{"formula": "tetragonal BPSe₄", "sg": "I4̄, tetragonal", "case": "neutral phosphorus monovacancy, 30-atom supercell", "xc": "DFT-r2SCAN", "mean outward shift of the defect site's first shell of neighbours [Å]": -0.447, "largest shift of a host atom [Å]": 0.832}
{"formula": "trigonal Sr₃PdSn₃Bi₂", "sg": "P31m, trigonal", "case": "neutral tin monovacancy, 27-atom supercell", "xc": "DFT-r2SCAN", "mean outward shift of the defect site's first shell of neighbours [Å]": 0.093, "largest shift of a host atom [Å]": 0.355}
{"formula": "tetragonal BaSr₃Pd", "sg": "I4mm, tetragonal", "case": "neutral strontium monovacancy (9-fold site), 25-atom supercell", "xc": "DFT-r2SCAN", "mean outward shift of the defect site's first shell of neighbours [Å]": -0.068, "largest shift of a host atom [Å]": 0.429}
{"formula": "Au5Ag6Cu", "sg": "Immm", "case": "neutral Au vacancy (site 3 of 3), 36-atom cell", "xc": "DFT-r2SCAN", "mean outward shift of the defect site's first shell of neighbours [Å]": -0.035, "largest shift of a host atom [Å]": 0.125}
{"formula": "YAgSeTe", "sg": "Cmm2", "case": "neutral Y vacancy (next to 4 Se and 2 Te), 32-atom cell", "xc": "DFT-r2SCAN", "mean outward shift of the defect site's first shell of neighbours [Å]": 0.070, "largest shift of a host atom [Å]": 0.248}
{"formula": "rhombohedral Ga₂B₅P₆Sb", "sg": "R3m, rhombohedral", "case": "neutral phosphorus monovacancy (site 1 of 6), 42-atom supercell", "xc": "DFT-r2SCAN", "remark": "doubtful: a label or description may not fit the structure that was computed", "mean outward shift of the defect site's first shell of neighbours [Å]": -0.541}
{"formula": "tetragonal ordered PbS₀.₅Se₀.₅", "sg": "P4/mmm, tetragonal", "case": "neutral selenium on the sulfur site, 32-atom supercell", "xc": "DFT-r2SCAN", "mean outward shift of the defect site's first shell of neighbours [Å]": 0.048, "largest shift of a host atom [Å]": 0.050}
{"formula": "trigonal MgPbSnSe₃", "sg": "P3m1, trigonal", "case": "neutral lead on the selenium site (next to 3 Mg and 3 Sn), 54-atom supercell", "xc": "DFT-r2SCAN", "mean outward shift of the defect site's first shell of neighbours [Å]": 0.072, "largest shift of a host atom [Å]": 0.223}
{"formula": "triclinic Li₃IrO₄", "sg": "P1̄, triclinic", "case": "neutral iridium on the lithium site (site 2 of 2), 32-atom supercell", "xc": "DFT-r2SCAN", "mean outward shift of the defect site's first shell of neighbours [Å]": -0.091, "largest shift of a host atom [Å]": 0.210}
{"formula": "rhombohedral LaYSbTe", "sg": "R3m, rhombohedral", "case": "neutral antimony monovacancy, 28-atom supercell", "xc": "DFT-r2SCAN", "mean outward shift of the defect site's first shell of neighbours [Å]": 0.029, "largest shift of a host atom [Å]": 0.053}
{"formula": "monoclinic YAgSnTe₃", "sg": "P2₁/m, monoclinic", "case": "neutral yttrium on the silver site, 24-atom supercell", "xc": "DFT-r2SCAN", "mean outward shift of the defect site's first shell of neighbours [Å]": 0.118, "largest shift of a host atom [Å]": 0.707}
{"formula": "monoclinic LaPtGe₂", "sg": "P2₁/m, monoclinic", "case": "neutral platinum monovacancy, 32-atom supercell", "xc": "DFT-r2SCAN", "mean outward shift of the defect site's first shell of neighbours [Å]": -0.095, "largest shift of a host atom [Å]": 0.145}